First-principles data

formula & case & method & remark & shear DW energy (FK model) [eV/nm] & tensile domain wall energy (Frenkel-Kontorova model) [eV/nm] & tensile DW width (FK model) [nm] \\
\hline
bilayer of WSSe (Se-W-S from the bottom) over WSSe (S-W-Se from the bottom) along the sliding path from AbA BcB to AbA CaC & at -4% biaxial strain, sites lettered from the bottom, anions in capitals & rev-vdW-DF2 & not checked against measurements; sensitive to the choice of valence shells & 0.989 & 1.548 & 8.10 \\